| crystal | symmetry | functional | largest altermagnetic splitting [eV] | mean altermagnetic splitting [eV] | lead of the best altermagnetic order over the best other [meV per magnetic atom] |
|---|---|---|---|---|---|
| MnCeBa2O5 | P2_1/c, monoclinic | r²SCAN+U | 0.02 | 0.004 | 1.2 |